Simulation summary

| crystal | symmetry | functional | formation energy per atom [eV atom⁻¹] |
|---|---|---|---|
| TiZrSe4 | Imma | r2SCAN | -1.42 |